Crystal	Symmetry	System	Method	Result
WTiC2 (tungsten titanium carbide)	P-6m2	(11-20) face, d_slab = 7.2 Å	r2SCAN	workfunction 4.10 eV
Co-Ni-Al compound CoNiAl2	P2_1	neutral Ni on the Co site, pure-element reservoirs, 32-atom supercell	r2SCAN	formation energy E_f -0.64 eV